First-principles data

| Formula | Space group | System | Method | Result | observed |
|---|---|---|---|---|---|
| monoclinic indium(III) selenide (In$_{2}$Se$_{3}$) | No. 9 | - | r²SCAN+rVV10 | theoretical E$_{g}$ 1.0 eV | In2Se3 (α): band gap 1.35 eV |
| BaSc2Bi2O | P4/mmm | (103) surface | r²SCAN+rVV10 | surface energy σ 0.8 J m⁻² | - |
| trigonal MgCd$_{7}$O$_{8}$(11$\bar{2}$0) slab | No. 156 | - | DFT-r2SCAN | surface energy σ 1.0 J m⁻² | - |
| orthorhombic Sr$_{2}$LaTa$_{3}$O$_{11}$ | No. 71 | - | DFT-r2SCAN | K$_{0}$ 134 GPa | - |
| BaSiP2 | C2/c | - | DFT-r2SCAN | ρ 3.80 g cm⁻³; energy relative to competing phases -16 meV/atom; cohesive energy E$_{c}$ 4.25 eV atom⁻¹ | - |
| orthorhombic Cs$_{2}$Al$_{2}$As$_{2}$O$_{7}$ | No. 44 | - | r²SCAN+rVV10 | formation energy from the elements -2.4 eV atom⁻¹ | - |
| monoclinic La$_{5}$Ru$_{2}$ | No. 15 | - | DFT-r2SCAN | relative width of the superconducting gap distribution on the Fermi surface in r2SCAN, with any spin-orbit coupling correction 19 %; intrinsic London penetration depth from r²SCAN, with any correction for spin-orbit coupling 137 nm; r2SCAN superconducting coherence length in the clean limit, including any spin-orbit correction 41 nm; product λ⟨ω²⟩ of EPC constant and mean square phonon frequency in r2SCAN, with any SOC correction 63 meV²; logarithmic moment ω$_{log}$ of the Eliashberg spectral function at the r2SCAN level, after any spin-orbit correction 7.3 meV | - |
| cubic Cd$_{4}$Te$_{3}$Se | No. 215 | - | phonons at Γ and the response to a field (r²SCAN+rVV10) | DC dielectric constant specified in the AMSET settings 10.5; effective polar optical phonon energy 22 meV | - |
| hexagonal barium hexagallate (BaGa$_{12}$O$_{19}$) | No. 186 | - | DFT-r2SCAN | Λ at κ$_{cum}$/κ$_{L}$ = 0.5 (r2SCAN phonon BTE, 300 K) 19.9 nm; 4ph scattering rate Γ$_{4ph}$ normalised by the total rate for heat-carrying modes at 300 K (BTE with r2SCAN force constants) 4.8 % | - |
| tetragonal TaNi$_{5}$Cu$_{2}$(116) slab | No. 139 | spin-restricted | DFT-r2SCAN | E$_{vac}$ − E$_{F}$ 4.8 eV | - |
| tetragonal HoMgSn | No. 139 | - | DFT-r2SCAN | formation energy from the elements -0.7 eV atom⁻¹ | - |
| HfGe | Pnma | - | DFT-r2SCAN | spin polarization P of the electric current (P < 0 for minority spin) 0.00 %; lowest Drude plasma frequency in any crystal direction 2.44 eV; maximum plasma frequency over all directions 2.66 eV; product of bulk resistivity and electron mean free path 41.4 10⁻¹⁶ Ω m²; ρ × λ (best axis) 38.4 10⁻¹⁶ Ω m²; resistivity times electron mean free path along the axis where the product is largest 45.5 10⁻¹⁶ Ω m² | - |
| monoclinic Sc$_{6}$AsS$_{3}$(001) slab | No. 11 | - | DFT-r2SCAN | E$_{vac}$ − E$_{F}$ 3.3 eV | - |
| orthorhombic Pd$_{2}$PtCu | No. 65 | - | DFT-r2SCAN | ρ 13.73 g cm⁻³; energy relative to competing phases -7 meV/atom; cohesive energy E$_{c}$ 4.54 eV atom⁻¹; D(E$_{F}$) 0.96 per eV per atom | - |
| tetragonal TcNi$_{6}$Ga | No. 123 | - | DFT-r2SCAN | volume 11 A^3/atom | - |
| YMoO3 | Pnma | - | HSE06+D3 | theoretical E$_{g}$ 2.6 eV | - |